{"compound": "tetragonal platinum(II) sulfide (101) covered by tetragonal barium trisulfide (001)", "method": "r2SCAN+rVV10 with HSE06 band edges", "VBO (BaS3 − PtS) [eV]": -0.557, "CBO (BaS3 − PtS) [eV]": 0.328}
{"compound": "InGaP2(110) with a palladium silicide overlayer", "method": "r2SCAN with HSE06 band edges", "remark": "this method failed a lab check: a barrier's change between two contacts on one III–V crystal; this method failed a lab check: a barrier's change between two nitrides or other such compounds on Si or Ge", "electron injection barrier [eV]": 0.971, "hole injection barrier [eV]": 0.763}
{"compound": "MoSSe on HfS2", "method": "r2SCAN+rVV10 with HSE06 band edges", "CBO (MoSSe − HfS2) [eV]": 1.19}
{"compound": "P4/nmm BaHBr(101) on P-4m2 AlGaAs2(100) [zincblende (110)]", "method": "r2SCAN+rVV10", "W_sep [J/m2]": 0.726, "shortest interatomic distance across the interface [Å]": 1.72, "dipole potential step across the interface [eV]": -1.40}
{"compound": "columbite magnesium niobate (110) with an orthorhombic trinickel boride (011) overlayer", "method": "r2SCAN+rVV10 with HSE06 band edges", "remark": "this method failed a lab check: a barrier's change between two metals on one substrate", "electron injection barrier [eV]": 1.59, "hole injection barrier [eV]": 3.59}
{"compound": "chalcopyrite CuBS2(101) covered by tetragonal cadmium tin phosphide (101), lattice match 2", "method": "r2SCAN+rVV10 with HSE06 band edges", "VBO (CdSnP2 − CuBS2) [eV]": 0.380, "CBO (CdSnP2 − CuBS2) [eV]": -1.16}
{"compound": "tetragonal tungsten disilicide (001)/tetragonal magnesium fluoride (100)", "method": "r2SCAN+rVV10", "remark": "this method failed a lab check: work of separation", "W_sep [J/m2]": 0.492}
{"compound": "bcc lithium(110)/tetragonal tungsten disilicide (001)", "method": "r2SCAN+rVV10", "W_sep [J/m2]": 2.31, "shortest interatomic distance across the interface [Å]": 2.44, "contact potential [eV]": -1.35}
{"compound": "spinel zinc thioaluminate (110) covered by tetragonal zirconia(100), lattice match 2", "method": "r2SCAN+rVV10 with HSE06 band edges", "VBO (ZrO2 − ZnAl2S4) [eV]": -1.02, "CBO (ZrO2 − ZnAl2S4) [eV]": 1.26}
{"compound": "tetragonal tin(100)/tetragonal CdZnTe2(100) [zincblende (110)]", "method": "r2SCAN+rVV10", "shortest interatomic distance across the interface [Å]": 2.88, "dipole potential step across the interface [eV]": -0.547}
{"compound": "I4/mcm SrS2(100) on Pmc21 AlGaN2(110) [wurtzite (10-10)]", "method": "r2SCAN+rVV10 with HSE06 band edges", "VBO (SrS2 − AlGaN2) [eV]": 1.70, "CBO (SrS2 − AlGaN2) [eV]": -0.311}
{"compound": "orthorhombic Bi2TeO6(010) covered by cubic calcium oxide (100)", "method": "r2SCAN+rVV10 with HSE06 band edges", "VBO (CaO − Bi2TeO6) [eV]": -0.0519, "CBO (CaO − Bi2TeO6) [eV]": 2.29}
{"compound": "tetragonal ditantalum boride (101)/monoclinic niobium diarsenide (001)", "method": "r2SCAN+rVV10", "shortest interatomic distance across the interface [Å]": 2.30, "contact potential [eV]": -0.357}
{"compound": "Nb3Be on an amorphous hafnium silicate substrate", "method": "r2SCAN with HSE06 band edges", "remark": "a learned potential made the glass; doubtful", "hole injection barrier [eV]": 4.66}
{"compound": "interface of lanthanum scandate with KSb0.25Ta0.75O3 grown on KSb0.25Ta0.75O3(001)", "method": "a dielectric-dependent hybrid + spin-orbit coupling", "VBO (LaScO3 − KSb0.25Ta0.75O3) [eV]": 0.463, "calculated band gap of LaScO3 [eV]": 6.21, "calculated band gap of KSb0.25Ta0.75O3 [eV]": 4.12}
{"compound": "hafnium nitride (100)/ML molybdenum disulfide contact", "method": "r2SCAN+rVV10", "energy per unit area to separate the interface into unrelaxed slabs [J/m2]": 1.51, "vertical distance between the monolayer and the surface [Å]": 2.77, "work function Φ of the contact [eV]": 2.25, "sheet-induced vacuum level shift [eV]": 2.33}
{"compound": "fergusonite gadolinium niobate (010) with a fcc palladium(111) overlayer", "method": "r2SCAN+rVV10 with HSE06 band edges", "remark": "this method failed a lab check: a barrier's change between two metals on one substrate; 4f levels left out", "electron injection barrier [eV]": 1.46, "hole injection barrier [eV]": 3.72}
{"compound": "hexagonal hafnium(0001)/orthorhombic Y3Ge4(001)", "method": "r2SCAN+rVV10", "W_sep [J/m2]": 2.95, "shortest interatomic distance across the interface [Å]": 2.71, "contact potential [eV]": 0.252}
{"compound": "Fm-3m Au(100) on Pnma SrZrO3(010)", "method": "r2SCAN+rVV10 with HSE06 band edges", "remark": "this method failed a lab check: a barrier's change between two metals on one substrate", "electron injection barrier [eV]": 2.39, "hole injection barrier [eV]": 2.91}
{"compound": "orthorhombic AlInN2(110) [wurtzite (10-10)]/orthorhombic indium phosphate (010)", "method": "r2SCAN+rVV10", "W_sep [J/m2]": 2.40, "shortest interatomic distance across the interface [Å]": 1.76, "dipole potential step across the interface [eV]": -3.49}
{"compound": "fcc copper(111)/cubic gallium phosphide (111)B", "method": "r2SCAN+rVV10", "shortest interatomic distance across the interface [Å]": 2.29, "dipole potential step across the interface [eV]": -0.781}
{"compound": "TiNBr on Mo0.75W0.25S2", "method": "HSE06 with r2SCAN's spin-orbit shift", "calculated band gap of Mo0.75W0.25S2 [eV]": 2.06, "calculated band gap of TiNBr [eV]": 1.60}
{"compound": "PtTe2 on MoSi2N4", "method": "r2SCAN+rVV10", "binding energy per unit area [meV Å⁻²]": 16.6, "vertical distance between the layers [Å]": 3.55, "interlayer dipole step [eV]": 0.195}
{"compound": "monoclinic NdCuS2(001) covered by rhombohedral bismuth selenide (0001)", "method": "r2SCAN+rVV10 with HSE06 band edges", "remark": "4f levels left out", "VBO (Bi2Se3 − NdCuS2) [eV]": 0.296, "CBO (Bi2Se3 − NdCuS2) [eV]": -1.55}